First-principles data

Crystal & Symmetry & Case & Functional & Remark & Result \\
\hline
diamond cubic Si & Fd-3m & interstitial Fe next to interstitial H, charge +2, Cs symmetry, atom: the defect's H, with 2 Si as neighbours & r2SCAN & further local modes may be missing & single-atom (Einstein) wavenumber (stiffest axis, with all other atoms held) 2004 cm-1; single-atom (Einstein) wavenumber (middle axis, with all other atoms held) 458 cm-1; single-atom (Einstein) wavenumber (softest axis, with all other atoms held) 340 cm-1 \\
amorphous In-Ga oxide (In:Ga = 1:5) & - & 13 O atoms (those within 4 Å of the defect) at an O vacancy (charge +2; the missing O was bonded to 2 In and 2 Ga; nearest metals Ga at 2.0 Å, In at 2.4 Å, In at 3.0 Å, Ga at 3.1 Å and In at 3.3 Å) & r2SCAN & not checked against measurements; a learned potential made the glass; includes a lasting rearrangement of the glass; without the cell's charged background, about 0.2 eV higher per unit of positive charge & mean initial-state O 1s binding-energy shift (relative to the same atoms without the defect) 0.27 eV \\
tetragonal GeSi3 & #115 & niobium-for-germanium substitution, ordered alloy & DD-RSH-CAM & this method missed its lab check on levels & zero phonon line (hole capture at charge -1) 0.52 eV; relaxation energy (hole capture at charge -1) 0.05 eV; emission peak if radiative (hole capture at charge -1) 0.47 eV; emission width at 300 K (hole capture at charge -1) 0.12 eV \\
an isolated pair of neutral Os and Bi atoms & - & lowest electronic state found, spin-unrestricted & scalar-relativistic r²SCAN & spin-contaminated, so the true ground state's may differ & net number of unpaired spins (0.45 Å apart) 1; net number of unpaired spins (2.2 Å apart) 1; net number of unpaired spins (2.4 Å apart) 1 \\
Cl-covered Cu(100) at a coverage of 15.8 Cl atoms/nm², starting from the clean surface & - & cell area 1.01 nm² & rev-vdW-DF2//r²SCAN+rVV10 & a rebuilt layer, which a real surface needn't reach; r2SCAN+rVV10 missed its lab check on level shifts & work function 5.85 eV; change in work function from the unmodified surface 1.09 eV \\
antiparallel-stacked ZrSe2 bilayer in the AbC AcB configuration & - & εxx = εyy = -2%, atomic planes listed from the bottom, A/B/C for anions and a/b/c for cations & LDA & not checked against measurements; rough, as the gap is nearly or fully closed & valence band maximum relative to the vacuum above -5.401 eV; conduction band minimum relative to the vacuum above -5.495 eV \\
low-density amorphous InGaZnO4 (5.53 g/cm³) & - & H atom (neighbours In at 1.93 Å (which has 5 O), In at 2.04 Å (5 O); nearest O at 2.60 and 2.78 Å) at interstitial H (charge -1; as H on metal; nearest metals In at 1.9 Å, In at 2.0 Å, In at 3.6 Å, In at 3.7 Å and In at 3.7 Å) & r2SCAN & such values missed their lab check, which had only other elements; a learned potential made the glass; usually not the lowest form at this charge; the sign means little, as η is near 1 & quadrupole coupling C_Q of ²H -0.029 MHz; field-gradient asymmetry η 0.99 \\
clean (110) facet of Mo & - & reaction Mo(NtBu)2(NMe2)2 → Mo(NtBu)2(NMe2)* + NMe2* (Mo(NtBu)2(NMe2)2 = bis(tert-butylimido)bis(dimethylamido)molybdenum) at a full inhibitor layer of ethanol (bound by EtOH → C2H5O* + ½ H2; 5.9 per nm²), less one molecule per cell,, supercell area of 1.54 nm² & rev-vdW-DF2//r²SCAN+rVV10 & not checked against measurements; a lower path may exist; from a constrained structure, not a true saddle; the inhibitors move aside, over an unknown barrier; the reference layer relaxed to a lower form & transition-state energy (relative to the separated reactants) 1.92 eV; activation barrier (from the adsorbed state) 2.57 eV; shift of the transition-state energy by the inhibitor (inhibited less uninhibited surface, each at its best site) 5.94 eV \\
SiH4 adsorbed on amorphous HfO2 with 6.7 OH per nm² & - & coverage 0.84 per nm², intact & ωB97M-V//r²SCAN+rVV10 & not checked against measurements; one small patch, and a learned potential made the glass & adsorption energy (negative if bound) -0.45 eV \\
benzene adsorbed on amorphous Si3N4 with 4.3 NH2 and 4.3 NH per nm² & - & non-dissociative adsorption, θ = 0.86 nm⁻² & rev-vdW-DF2//r²SCAN+rVV10 & not checked against measurements; one small patch, and a learned potential made the glass; the surface is metastable, as it has a lower form & adsorption energy (negative if bound) -0.46 eV \\
gas-phase reaction Al(CH3CH(CH2)CH3)2(CH3) → Al(CH3CH(CH2)CH3)(CH3CHCH2)(CH3) + CH3 & - & - & a collision-limit estimate on ωB97M(2)//PBE0-D3(BJ) with Lindemann falloff & not checked against measurements & log10 of an upper bound on the rate constant in s⁻¹ (300 °C, in 100 Pa of N2) -10.8 \\
Ni(tmeda)Cl2 + AlH(CH3)2 → NiH(tmeda)Cl + Al(CH3)2Cl ligand-transfer reaction in the gas phase & - & tmeda: tetramethylethylenediamine & collision-limit rate theory on ωB97M-V//ωB97X-D3(BJ) & not checked against measurements; no saddle was found, and the real rate may be far lower; a ground state's spin is unsure & log10 of an upper bound on the rate constant in cm³ molecule⁻¹ s⁻¹ (100 °C, high-pressure limit) -9.5; log10 of an upper bound on the rate constant in cm³ molecule⁻¹ s⁻¹ (200 °C, high-pressure limit) -9.5; log10 of an upper bound on the rate constant in cm³ molecule⁻¹ s⁻¹ (300 °C, high-pressure limit) -9.5; log10 of an upper bound on the rate constant in cm³ molecule⁻¹ s⁻¹ (400 °C, high-pressure limit) -9.4 \\
aqueous-phase [Fe(CH5N)(H2O)5]3+ & - & octahedral, sextet, ligand bound by 1 amine N; ligand, in any protonation state: methylamine & ωB97M-V/SMD//B3LYP-D4 with no outer waters & - & HOMO energy -11.437 eV; LUMO energy (may be a diffuse state) -2.494 eV; continuum solvation energy -1895.2 kJ/mol; dipole moment (about the center of mass) 1.83 D \\
amorphous Al2O3 with 7.2 OH per nm² & - & reaction O-H* + SiHCl3 → O-SiHCl2* + HCl, 1.11 nm² cell, gas at 10 Pa & transition-state theory on r²SCAN+rVV10 & this method missed its lab check on sticking probabilities; one patch of a glass that a learned potential made; other bonds change too; the slab has a lower form & log10 of the reverse rate constant in s⁻¹ (250 °C) 5.7; log10 of the reaction probability per collision (250 °C) 0.0 \\
zero-bias MIM junction of FE Hf0.5Zr0.5O2(001) (Pca2_1) with Mo(110) on both sides & - & 8 cation planes thick, ordered alloy, bcc Mo strained to fit the film, abrupt single-domain model, polarization counted from cubic fluorite, with Nb in place of all the outermost cations and 1/2 O added for each outermost cation at its top interface, polarized toward the top interface & RPBE on r²SCAN+rVV10 geometries & the same calculation in HSE06 missed its lab check & electron barrier (interface that the polarization points away from) 1.48 eV; electron barrier (interface that the polarization points toward) 1.46 eV; hole barrier (interface that the polarization points away from) 2.67 eV; hole barrier (interface that the polarization points toward) 2.68 eV \\
interstitial O in amorphous In-Ga oxide (In:Ga = 3:1) & - & at a site where it rests at charge 0 as a peroxide ion, with O bonded to Ga at 2.04 Å, In at 2.14 Å, and O bonded to In at 2.16 Å, In at 2.32 Å, In at 2.40 Å & r2SCAN & a learned potential made the glass; not checked against measurements, and a related check on crystals missed; a single hole may be bound too weakly; one site in one model & effective correlation energy U -0.72 eV \\